Relaxed structures from a DFT study of interstitial H near the interface of SiO2 on Ge(001)

They can include metastable forms and reference structures, such as a clean host or a free molecule. Learned potentials proposed many of the starting structures, and made any amorphous part.

A periodic cell (Ge96H5O71Si30, charge -1), relaxed in r2SCAN:
202
Lattice="11.3532 0 0 0 11.3532 0 -0.0758 -0.4005 28.642" pbc="T T T"
O 2.687 7.562 0.127
O 8.22 7.733 0.056
O 5.702 0.014 0.448
Ge 10.844 4.54 0.379
H 9.883 5.729 0.448
Ge 9.838 10.076 0.643
Ge 7.022 6.7 0.888
Ge 4.576 10.148 1.016
Ge 6.797 1.218 1.135
Ge 2.003 1.879 1.132
Ge 3.695 3.694 1.122
Ge 1.433 6.747 1.08
Ge 11.156 8.408 2.066
Ge 0.033 2.915 2.187
Ge 8.398 5.095 2.211
Ge 5.673 8.331 2.231
Ge 8.489 11.277 2.296
Ge 2.842 11.289 2.372
Ge 5.488 2.755 2.47
Ge 2.814 5.469 2.555
Ge 9.711 6.896 3.507
Ge 9.879 1.461 3.601
Ge 1.268 9.8 3.573
Ge 7.072 9.783 3.694
Ge 6.872 4.22 3.849
Ge 4.226 7.032 3.765
Ge 4.193 1.263 3.896
Ge 1.297 4.155 3.89
Ge 11.257 -0.064 5.021
Ge 8.383 2.761 5.11
Ge 11.17 5.641 5.106
Ge 8.471 8.348 5.079
Ge 2.692 8.433 5.076
Ge 2.734 2.701 5.242
Ge 5.65 11.18 5.182
Ge 5.521 5.613 5.269
Ge 9.811 4.175 6.535
Ge 1.29 7.008 6.533
Ge 4.144 9.793 6.539
Ge 9.85 9.836 6.483
Ge 1.298 1.267 6.568
Ge 7.043 1.294 6.566
Ge 4.119 4.165 6.639
Ge 7.034 7.003 6.574
Ge 11.241 2.741 7.935
Ge 5.592 2.72 7.976
Ge 2.68 5.581 7.996
Ge 8.422 5.57 7.99
Ge 5.575 8.39 7.957
Ge 11.253 8.44 7.957
Ge 2.739 11.221 7.967
Ge 8.439 11.216 7.96
Ge 9.842 1.319 9.349
Ge 4.158 1.291 9.384
Ge 1.292 4.139 9.406
Ge 7.009 4.144 9.398
Ge 4.158 6.979 9.376
Ge 9.838 7.001 9.399
Ge 1.318 9.833 9.403
Ge 6.979 9.815 9.371
Ge 5.571 -0.134 10.802
Ge 11.25 -0.059 10.789
Ge 2.736 2.705 10.802
Ge 8.429 2.702 10.787
Ge 5.573 5.556 10.796
Ge 11.245 5.564 10.822
Ge 2.762 8.413 10.783
Ge 8.389 8.417 10.804
Ge 7.015 1.27 12.194
Ge 4.182 4.107 12.203
Ge 9.846 4.096 12.22
Ge 1.353 7.006 12.183
Ge 6.968 6.989 12.228
Ge 4.152 9.814 12.248
Ge 9.788 9.906 12.18
Ge 1.318 1.307 12.262
Ge 11.27 8.522 13.489
Ge 5.621 2.663 13.605
Ge 2.774 5.548 13.574
Ge 8.402 5.522 13.567
Ge 2.714 -0.143 13.682
Ge 8.373 -0.101 13.71
Ge 11.253 2.703 13.709
Ge 5.541 8.39 13.691
Ge 9.898 7.008 14.783
Ge 4.162 1.285 15.046
Ge 7.042 4.076 15.012
Ge 1.315 4.227 15.045
Ge 4.109 6.962 15.094
Ge 1.304 9.784 15.117
Ge 6.942 9.792 15.144
Ge 9.814 1.292 15.174
Ge 0.369 6.207 16.156
Ge 3.011 3.02 16.292
Ge 5.437 5.307 16.331
Ge 2.212 7.874 16.335
Ge 8.677 8.466 16.256
Ge 8.758 3.081 16.449
Ge 5.505 -0.112 16.539
Ge 10.973 10.93 16.526
H 9.827 4.16 16.624
O 4.173 4.21 16.928
O 9.912 9.561 16.858
O 6.635 0.962 17.385
O 10.869 6.112 17.722
O 2.381 2.326 17.814
O 6.419 5.694 17.773
O 8.255 7.634 17.752
H 2.483 8.176 17.807
O 4.562 10.459 17.856
O 8.345 2.715 18.148
O 5.695 8.129 18.088
O 11.233 0.007 18.241
Si 6.905 7.093 18.428
Si 7.026 1.916 18.633
O 1.294 4.556 18.693
Si 5.142 9.389 18.933
O 5.839 2.937 18.995
Si 2.159 3.262 19.107
Si 0.127 5.587 19.115
O 8.916 10.54 19.389
Si 10.52 10.721 19.554
O 3.521 3.82 19.741
O 6.363 9.996 19.776
O 10.332 4.82 19.936
O 0.758 6.835 19.933
O 11.074 9.241 19.886
O 7.271 1.087 19.992
O 7.203 7.026 20.037
O 4.034 8.843 19.96
Si 5.052 3.697 20.158
O 1.447 2.435 20.302
Si 7.602 10.885 20.254
O 5.543 5.197 20.412
O 10.811 0.336 20.817
Si 0.481 8.176 20.794
Si 6.828 5.854 21.102
O 9.506 2.6 21.186
Si 9.528 4.218 21.19
O 8.018 4.766 21.161
O 1.859 8.85 21.321
Si 3.397 8.36 21.358
O 3.364 6.735 21.477
O 5.171 2.976 21.608
O 1.642 4.542 21.833
O 7.824 10.626 21.827
Si 10.396 1.445 21.91
Si 1.56 2.899 21.857
O 11.039 7.716 22.134
O 10.309 4.685 22.528
Si 2.65 5.664 22.473
O 0.318 2.18 22.58
O 2.867 2.385 22.638
O 6.438 6.341 22.606
O 4.201 9.036 22.588
Si 4.226 3.222 22.904
O 9.612 0.699 23.113
Si 8.14 0.052 23.213
O 3.831 4.783 23.161
O 7.104 1.269 23.438
O 1.758 6.571 23.478
O 4.82 0.066 23.648
Si 0.344 7.378 23.584
Si 9.902 5.1 24.027
O 8.317 5.29 23.999
Si 4.356 9.905 23.95
Si 7.077 6.288 24.109
O 4.991 2.644 24.183
Si 5.74 1.222 24.301
O 0.582 8.778 24.335
O 10.663 6.468 24.417
O 7.6 7.772 24.444
O 7.961 10.351 24.426
O 2.915 10.013 24.649
O 5.516 9.27 24.893
O 10.217 3.965 25.121
Si 7.12 9.154 25.124
O 6.205 5.716 25.363
Si 1.616 9.418 25.384
O 6.082 0.974 25.869
O 8.354 2.31 26.036
O 0.84 10.564 26.229
Si 9.309 3.567 26.405
O 2.142 8.245 26.375
H 9.666 7.805 26.703
O 7.498 9.102 26.704
Si 6.929 2.024 26.78
O 6.096 3.427 26.788
O 8.301 4.811 26.805
Si 6.658 4.95 26.751
O 10.296 3.188 27.613
Si 8.662 8.401 27.617
Si 0.816 10.88 27.829
Si 2.581 8.505 27.908
O 6.092 5.736 28.044
O 4.02 9.213 28.021
O 1.657 0.88 28.094
O 7.285 1.531 28.257
H 3.997 3.702 28.349
O 10.726 -0.341 28.536
O 1.48 9.549 28.533
O 0.904 5.034 28.588

A periodic cell (Ge96H5O71Si30, net moment 1 μB), relaxed in r2SCAN:
202
Lattice="11.3532 0 0 0 11.3532 0 -0.0758 -0.4005 28.642" pbc="T T T"
O 0.049 5.675 0.261
O 5.691 11.323 0.333
Ge 9.837 10.114 0.656
Ge 6.99 6.909 0.793
Ge 10.317 4.421 0.901
Ge 3.645 3.73 1.007
Ge 4.543 10.118 1.003
Ge 2.016 1.875 1.083
Ge 1.156 6.799 1.107
Ge 6.731 1.103 1.189
Ge 11.201 8.584 2.145
Ge 8.477 5.517 2.16
Ge 2.886 -0.023 2.348
Ge 0.085 2.765 2.299
Ge 5.485 2.823 2.342
Ge 5.681 8.39 2.27
Ge 8.509 11.258 2.342
Ge 2.724 5.494 2.42
Ge 9.857 7.051 3.602
Ge 1.368 9.862 3.63
Ge 9.941 1.371 3.692
Ge 7.075 4.162 3.666
Ge 4.221 6.981 3.684
Ge 7.102 9.78 3.748
Ge 4.265 1.304 3.857
Ge 1.353 4.141 3.887
Ge 8.469 2.737 5.106
Ge 5.648 5.57 5.103
Ge 11.248 5.63 5.123
Ge 2.764 8.408 5.065
Ge 11.327 11.252 5.101
Ge 2.804 2.711 5.236
Ge 8.498 8.368 5.152
Ge 5.683 11.206 5.184
Ge 9.855 4.187 6.542
Ge 1.362 7.009 6.544
Ge 4.185 9.798 6.535
Ge 9.918 9.821 6.543
Ge 1.361 1.288 6.586
Ge 7.092 1.304 6.569
Ge 4.247 4.161 6.576
Ge 7.047 6.972 6.556
Ge 11.284 2.744 7.941
Ge 5.604 8.377 7.944
Ge 5.64 2.709 7.979
Ge 2.778 5.562 7.952
Ge 8.443 5.558 7.992
Ge 11.303 8.403 7.988
Ge 2.774 11.21 7.976
Ge 8.485 11.217 7.965
Ge 4.203 1.276 9.387
Ge 9.889 1.312 9.36
Ge 1.367 4.132 9.384
Ge 7.047 4.129 9.414
Ge 4.201 6.968 9.381
Ge 9.873 6.974 9.413
Ge 1.36 9.818 9.42
Ge 7.025 9.797 9.362
Ge 11.28 -0.085 10.799
Ge 2.769 2.679 10.803
Ge 8.465 2.681 10.795
Ge 5.602 5.538 10.806
Ge 11.295 5.531 10.81
Ge 2.795 8.386 10.795
Ge 8.416 8.39 10.806
Ge 5.606 11.19 10.796
Ge 7.043 1.245 12.196
Ge 4.205 4.089 12.213
Ge 9.895 4.07 12.222
Ge 1.381 6.976 12.194
Ge 6.997 6.972 12.244
Ge 9.817 9.873 12.186
Ge 1.35 1.285 12.269
Ge 4.192 9.789 12.254
Ge 11.289 8.478 13.501
Ge 5.64 2.636 13.607
Ge 2.793 5.518 13.599
Ge 8.436 5.492 13.561
Ge 2.738 -0.18 13.677
Ge 8.394 -0.134 13.705
Ge 11.281 2.669 13.721
Ge 5.562 8.363 13.714
Ge 9.91 6.973 14.808
Ge 4.172 1.259 15.041
Ge 7.071 4.053 15.008
Ge 1.328 4.199 15.074
Ge 4.126 6.937 15.126
Ge 1.336 9.739 15.115
Ge 9.835 1.25 15.169
Ge 6.969 9.777 15.157
Ge 0.357 6.163 16.213
Ge 3.036 2.991 16.309
Ge 5.478 5.285 16.349
Ge 8.69 8.441 16.275
Ge 8.782 3.042 16.437
Ge 2.214 7.832 16.367
Ge 5.517 -0.124 16.534
Ge 11.002 10.885 16.5
H 9.864 4.109 16.6
O 4.218 4.173 16.917
O 9.959 9.507 16.864
O 6.6 0.986 17.395
O 6.448 5.659 17.81
O 10.835 6.028 17.773
O 8.259 7.633 17.782
H 2.499 8.172 17.828
O 4.575 10.421 17.835
O 2.449 2.32 17.857
O 8.364 2.701 18.14
O 5.687 8.07 18.135
O 11.294 -0.015 18.204
Si 6.925 7.064 18.466
Si 7.031 1.934 18.632
O 1.252 4.488 18.757
Si 5.16 9.372 18.926
O 5.877 2.982 19.02
Si 2.22 3.263 19.142
Si 0.137 5.573 19.173
O 8.948 10.59 19.323
Si 10.552 10.736 19.514
O 3.561 3.943 19.707
O 6.406 9.987 19.726
O 0.82 6.862 19.886
O 11.065 9.25 19.889
O 7.273 1.095 19.989
O 4.056 8.883 19.986
O 10.392 4.904 20.139
O 7.255 7.011 20.077
Si 5.072 3.739 20.169
Si 7.632 10.893 20.197
O 1.616 2.397 20.37
O 5.601 5.205 20.515
O 10.845 0.374 20.763
Si 0.498 8.181 20.765
O 9.546 2.627 21.242
Si 6.886 5.878 21.182
O 8.075 4.8 21.325
O 1.859 8.871 21.318
Si 9.578 4.241 21.351
Si 3.397 8.385 21.361
O 3.372 6.761 21.487
O 5.116 2.962 21.596
O 7.873 10.61 21.767
Si 10.445 1.44 21.896
Si 1.619 2.893 21.914
O 1.673 4.541 21.867
O 11.057 7.675 22.095
Si 2.668 5.689 22.487
O 0.363 2.157 22.59
O 4.181 9.058 22.612
O 6.496 6.388 22.688
O 2.882 2.427 22.795
O 10.316 4.606 22.758
Si 4.252 3.273 22.929
Si 8.189 0.038 23.14
O 9.673 0.653 23.086
O 3.871 4.835 23.181
O 7.183 1.289 23.368
O 4.862 0.13 23.545
O 1.766 6.588 23.493
Si 0.37 7.426 23.555
Si 4.34 9.998 23.916
Si 5.803 1.259 24.189
O 5.108 2.712 24.168
Si 9.935 5.181 24.208
O 8.342 5.348 24.194
Si 7.06 6.306 24.212
O 0.624 8.873 24.217
O 7.956 10.352 24.354
O 10.682 6.586 24.456
O 7.515 7.788 24.637
O 2.903 10.208 24.603
O 5.478 9.396 24.914
Si 7.077 9.252 25.144
Si 1.616 9.531 25.292
O 6.122 5.681 25.411
O 10.286 4.198 25.461
O 6.137 0.995 25.781
O 8.359 2.48 25.993
O 2.18 8.351 26.247
O 0.785 10.616 26.172
Si 6.937 2.081 26.64
Si 9.239 3.732 26.593
H 9.694 8.092 26.591
O 7.494 9.363 26.716
Si 6.547 4.984 26.829
O 6.065 3.409 26.908
O 8.178 4.92 26.944
Si 8.659 8.562 27.538
Si 2.448 8.42 27.834
Si 0.78 10.896 27.774
O 9.837 3.174 27.992
O 1.637 0.884 28.052
O 7.452 1.399 28.117
O 5.944 5.723 28.134
O 3.948 8.934 28.136
H 8.408 1.59 28.223
H 3.912 3.693 28.213
O 8.076 7.346 28.4
O 10.686 -0.296 28.485
O 2.147 6.975 28.452
O 1.434 9.552 28.46

A periodic cell (Ge96H5O71Si30, charge +1), relaxed in HSE06:
202
Lattice="11.3532 0 0 0 11.3532 0 -0.0758 -0.4005 28.642" pbc="T T T"
O 11.279 5.718 0.368
O 5.612 11.222 0.375
Ge 9.739 10.005 0.716
Ge 6.909 6.863 0.816
Ge 10.25 4.384 0.899
Ge 6.672 1.119 1.03
Ge 3.636 3.718 1.036
Ge 1.987 1.884 1.123
Ge 1.093 6.797 1.137
Ge 4.472 10.066 1.057
Ge 8.41 5.47 2.168
Ge 11.177 8.571 2.221
Ge 5.45 2.745 2.349
Ge 0.04 2.769 2.33
Ge 5.614 8.337 2.31
Ge 8.401 11.299 2.303
Ge 2.688 5.487 2.417
Ge 2.833 11.316 2.376
Ge 9.78 7.02 3.611
Ge 9.886 1.342 3.681
Ge 7.003 4.12 3.668
Ge 4.16 6.953 3.719
Ge 7.06 9.766 3.727
Ge 1.323 9.873 3.679
Ge 4.21 1.295 3.876
Ge 1.319 4.144 3.897
Ge 8.431 2.727 5.104
Ge 5.611 5.549 5.119
Ge 11.206 5.633 5.13
Ge 2.727 8.403 5.095
Ge 11.274 11.262 5.128
Ge 2.764 2.709 5.249
Ge 8.449 8.371 5.153
Ge 5.647 11.193 5.179
Ge 9.817 4.177 6.537
Ge 4.157 9.794 6.544
Ge 9.872 9.812 6.548
Ge 1.319 1.294 6.598
Ge 7.054 1.293 6.564
Ge 4.209 4.149 6.588
Ge 1.318 7.003 6.556
Ge 7.008 6.966 6.555
Ge 5.621 2.71 7.985
Ge 11.255 2.756 7.95
Ge 2.756 5.57 7.963
Ge 8.417 5.562 7.987
Ge 5.58 8.379 7.951
Ge 11.276 8.412 7.997
Ge 2.749 11.217 7.977
Ge 8.456 11.223 7.972
Ge 4.181 1.279 9.385
Ge 9.865 1.319 9.362
Ge 1.343 4.138 9.386
Ge 7.027 4.133 9.412
Ge 4.18 6.974 9.386
Ge 9.847 6.975 9.408
Ge 1.338 9.826 9.421
Ge 7 9.801 9.363
Ge 5.593 -0.149 10.799
Ge 11.268 -0.069 10.8
Ge 2.76 2.694 10.801
Ge 8.452 2.695 10.797
Ge 5.592 5.55 10.806
Ge 11.286 5.551 10.811
Ge 2.78 8.4 10.794
Ge 8.407 8.406 10.803
Ge 7.034 1.258 12.194
Ge 4.197 4.098 12.208
Ge 9.885 4.085 12.215
Ge 1.372 6.991 12.193
Ge 6.989 6.985 12.234
Ge 4.176 9.803 12.25
Ge 9.808 9.886 12.182
Ge 1.343 1.298 12.264
Ge 11.286 8.496 13.497
Ge 5.636 2.653 13.603
Ge 2.789 5.533 13.588
Ge 8.437 5.515 13.555
Ge 2.735 -0.159 13.68
Ge 8.394 -0.117 13.7
Ge 11.282 2.694 13.713
Ge 5.559 8.383 13.698
Ge 9.916 6.987 14.802
Ge 4.177 1.273 15.041
Ge 7.068 4.075 14.991
Ge 1.334 4.214 15.066
Ge 4.127 6.951 15.101
Ge 1.325 9.759 15.108
Ge 6.965 9.789 15.141
Ge 9.838 1.273 15.154
Ge 0.368 6.175 16.202
Ge 3.039 3.004 16.308
Ge 5.477 5.309 16.334
Ge 2.221 7.852 16.345
Ge 8.687 8.454 16.259
Ge 8.787 3.072 16.413
Ge 5.538 -0.103 16.532
H 9.87 4.143 16.55
Ge 10.996 10.91 16.501
O 9.927 9.554 16.818
O 4.22 4.194 16.872
O 6.639 0.996 17.365
O 8.274 7.616 17.744
O 2.457 2.333 17.846
O 6.436 5.689 17.784
O 10.872 6.023 17.762
H 2.518 8.187 17.804
O 4.606 10.44 17.823
O 8.369 2.731 18.103
O 5.733 8.112 18.118
O 11.28 -0.013 18.2
Si 6.94 7.076 18.451
Si 7.059 1.938 18.612
O 1.281 4.494 18.748
Si 5.18 9.393 18.923
O 5.887 2.957 19.009
Si 2.247 3.271 19.139
Si 0.169 5.576 19.167
O 8.966 10.545 19.358
Si 10.567 10.73 19.525
O 3.594 3.951 19.674
O 6.4 10.017 19.749
O 0.846 6.871 19.867
O 4.057 8.871 19.942
O 11.114 9.257 19.887
O 7.333 1.098 19.955
O 10.433 4.904 20.133
O 7.274 7.009 20.053
Si 5.094 3.728 20.158
Si 7.65 10.896 20.21
O 1.659 2.405 20.37
O 5.648 5.185 20.489
O 10.867 0.378 20.757
Si 0.532 8.178 20.762
O 9.58 2.63 21.23
Si 6.921 5.872 21.159
Si 9.615 4.241 21.342
O 8.12 4.812 21.3
Si 3.431 8.386 21.339
O 1.891 8.862 21.322
O 3.408 6.766 21.492
O 5.115 2.959 21.583
O 7.873 10.639 21.783
Si 10.473 1.446 21.889
Si 1.651 2.898 21.914
O 1.712 4.543 21.862
O 11.087 7.66 22.083
Si 2.702 5.69 22.486
O 0.393 2.159 22.577
O 4.247 9.086 22.551
O 6.527 6.374 22.662
O 2.902 2.431 22.807
O 10.343 4.595 22.752
Si 4.273 3.272 22.929
O 9.703 0.659 23.079
Si 8.216 0.055 23.155
O 3.899 4.835 23.178
O 7.22 1.299 23.406
O 4.902 0.149 23.549
O 1.796 6.589 23.488
Si 0.388 7.402 23.544
Si 4.4 10.006 23.866
Si 5.835 1.278 24.223
O 5.136 2.725 24.159
Si 9.954 5.151 24.207
O 8.367 5.339 24.18
Si 7.092 6.298 24.183
O 0.62 8.859 24.202
O 8.01 10.352 24.361
O 10.718 6.551 24.454
O 2.948 10.165 24.538
O 7.559 7.783 24.579
O 5.522 9.383 24.866
Si 7.116 9.235 25.1
Si 1.65 9.534 25.219
O 6.167 5.694 25.396
O 10.265 4.152 25.452
O 6.128 1.005 25.801
O 8.34 2.435 26.076
O 0.863 10.693 26.07
O 2.154 8.386 26.237
Si 9.232 3.685 26.605
H 9.624 7.859 26.651
O 7.514 9.292 26.686
Si 6.917 2.037 26.76
Si 6.565 4.961 26.801
O 6.056 3.419 26.893
O 8.195 4.9 26.977
Si 8.624 8.482 27.539
Si 0.848 10.955 27.651
Si 2.34 8.422 27.826
O 9.95 3.179 27.968
H 10.153 0.569 28.143
O 1.602 0.942 28.061
O 5.955 5.756 28.082
O 7.28 1.399 28.191
H 3.884 3.647 28.228
O 3.821 8.892 28.216
O 10.642 -0.252 28.299
O 1.958 6.992 28.411
O 1.311 9.596 28.402
O 8.021 7.484 28.637

A periodic cell (Ge96H5O71Si30, net moment 1 μB), relaxed in HSE06:
202
Lattice="11.3532 0 0 0 11.3532 0 -0.0758 -0.4005 28.642" pbc="T T T"
O 11.256 5.693 0.399
O 5.522 11.263 0.386
Ge 6.947 6.931 0.773
Ge 9.843 10.12 0.844
Ge 10.208 4.377 0.923
Ge 6.624 1.118 1.056
Ge 1.92 1.873 1.09
Ge 3.581 3.707 1.057
Ge 4.384 10.105 1.075
Ge 1 6.842 1.171
Ge 8.362 5.485 2.177
Ge 11.337 2.743 2.334
Ge 5.593 8.372 2.273
Ge 11.038 8.532 2.307
Ge 8.348 11.282 2.323
Ge 2.737 -0.033 2.395
Ge 5.39 2.732 2.379
Ge 2.639 5.514 2.395
Ge 9.809 1.343 3.696
Ge 6.95 4.125 3.672
Ge 4.136 6.966 3.691
Ge 9.725 6.967 3.686
Ge 1.247 9.84 3.691
Ge 6.994 9.788 3.747
Ge 4.135 1.284 3.893
Ge 1.272 4.148 3.879
Ge 8.386 2.742 5.121
Ge 5.566 5.562 5.116
Ge 2.696 8.406 5.091
Ge 11.218 11.262 5.129
Ge 11.162 5.593 5.167
Ge 8.381 8.368 5.165
Ge 5.573 11.187 5.203
Ge 2.708 2.719 5.251
Ge 9.822 9.808 6.55
Ge 1.267 1.292 6.598
Ge 7.001 1.295 6.564
Ge 4.164 4.154 6.583
Ge 9.774 4.16 6.575
Ge 1.286 6.995 6.551
Ge 6.957 6.967 6.572
Ge 4.103 9.787 6.568
Ge 5.578 2.715 7.985
Ge 11.213 2.738 7.971
Ge 2.72 5.569 7.967
Ge 8.375 5.564 7.999
Ge 5.535 8.377 7.968
Ge 11.24 8.409 7.99
Ge 2.697 11.218 7.984
Ge 8.41 11.224 7.972
Ge 4.143 1.278 9.383
Ge 9.825 1.304 9.373
Ge 1.31 4.133 9.388
Ge 6.99 4.13 9.419
Ge 4.144 6.967 9.396
Ge 9.815 6.975 9.409
Ge 1.296 9.821 9.425
Ge 6.963 9.801 9.368
Ge 5.559 -0.145 10.801
Ge 11.233 -0.078 10.81
Ge 2.732 2.694 10.802
Ge 8.419 2.69 10.801
Ge 5.562 5.548 10.814
Ge 11.255 5.548 10.81
Ge 2.748 8.399 10.795
Ge 8.379 8.408 10.804
Ge 7.005 1.255 12.201
Ge 4.173 4.093 12.212
Ge 9.859 4.08 12.213
Ge 1.347 6.984 12.191
Ge 6.966 6.985 12.235
Ge 4.148 9.8 12.249
Ge 9.779 9.878 12.19
Ge 1.32 1.294 12.262
Ge 11.268 8.49 13.492
Ge 5.619 2.66 13.61
Ge 2.766 5.528 13.588
Ge 8.419 5.515 13.553
Ge 2.715 -0.161 13.681
Ge 8.367 -0.125 13.703
Ge 11.262 2.691 13.708
Ge 5.538 8.385 13.698
Ge 9.912 6.977 14.798
Ge 4.168 1.268 15.038
Ge 7.057 4.082 14.999
Ge 9.822 1.263 15.143
Ge 1.316 4.205 15.068
Ge 4.108 6.949 15.094
Ge 1.305 9.752 15.101
Ge 6.949 9.778 15.152
Ge 0.365 6.17 16.204
Ge 3.029 2.995 16.299
Ge 5.46 5.316 16.338
Ge 2.209 7.853 16.34
Ge 8.681 8.435 16.25
Ge 8.792 3.073 16.395
Ge 5.545 -0.086 16.534
H 9.88 4.144 16.513
Ge 10.973 10.897 16.491
O 9.893 9.554 16.832
O 4.214 4.183 16.856
O 6.652 1.014 17.363
O 8.3 7.532 17.711
O 6.365 5.702 17.822
O 10.897 6.021 17.778
H 2.511 8.193 17.797
O 4.619 10.475 17.84
O 2.48 2.334 17.853
O 8.405 2.735 18.093
O 5.811 8.18 18.063
O 11.271 -0.02 18.185
Si 6.946 7.08 18.441
Si 7.099 1.943 18.611
O 1.33 4.506 18.753
Si 5.211 9.411 18.911
O 5.944 2.972 19.029
Si 2.301 3.287 19.14
Si 0.224 5.595 19.175
O 8.993 10.491 19.396
Si 10.592 10.73 19.529
O 3.653 3.978 19.651
O 0.916 6.899 19.845
O 6.403 10.04 19.777
O 7.396 1.094 19.942
O 4.088 8.812 19.884
O 11.197 9.287 19.915
O 7.258 7.04 20.047
Si 5.138 3.735 20.174
O 10.505 4.933 20.162
Si 7.677 10.891 20.231
O 1.734 2.414 20.374
O 5.698 5.174 20.56
O 10.882 0.424 20.721
Si 0.612 8.188 20.772
O 9.599 2.669 21.229
Si 6.961 5.915 21.187
O 8.186 4.885 21.308
Si 3.516 8.364 21.319
O 1.978 8.856 21.34
Si 9.666 4.279 21.362
O 3.467 6.748 21.494
O 5.116 2.929 21.576
O 7.891 10.655 21.805
Si 10.497 1.477 21.869
Si 1.695 2.906 21.916
O 1.765 4.549 21.86
O 11.157 7.639 22.071
Si 2.755 5.688 22.498
O 4.43 9.059 22.46
O 0.42 2.182 22.555
O 6.596 6.448 22.684
O 2.922 2.429 22.835
O 10.393 4.6 22.777
Si 4.303 3.255 22.938
O 9.753 0.675 23.057
Si 8.273 0.068 23.174
O 3.947 4.823 23.185
O 7.285 1.315 23.44
O 4.996 0.122 23.521
O 1.85 6.586 23.497
Si 0.441 7.406 23.548
Si 4.545 9.953 23.804
Si 5.885 1.264 24.231
O 5.174 2.704 24.154
Si 9.991 5.161 24.23
O 8.404 5.343 24.177
Si 7.159 6.343 24.211
O 0.669 8.881 24.154
O 3.075 10.028 24.412
O 8.113 10.363 24.375
O 10.768 6.557 24.459
O 7.694 7.795 24.641
O 5.65 9.361 24.835
Si 7.239 9.252 25.149
Si 1.74 9.56 25.14
O 6.198 5.748 25.396
O 10.274 4.153 25.472
O 6.138 1.001 25.814
O 1.104 10.86 25.862
O 8.33 2.437 26.101
O 2.128 8.424 26.216
Si 9.224 3.691 26.616
O 7.604 9.369 26.729
Si 6.893 2.061 26.777
O 6.036 3.452 26.842
Si 6.565 4.99 26.802
H 9.799 8.101 26.753
O 8.192 4.903 26.975
Si 0.75 -0.207 27.409
O 10.511 0.1 27.571
H 10.236 1.024 27.619
Si 8.727 8.603 27.639
Si 2.153 8.559 27.814
O 1.597 1.021 28.014
O 9.94 3.18 27.977
O 5.95 5.754 28.097
O 7.191 1.473 28.236
O 1.084 9.753 28.216
H 3.871 3.632 28.257
O 3.632 9.001 28.255
O 1.748 7.144 28.426
O 8.072 7.394 28.468
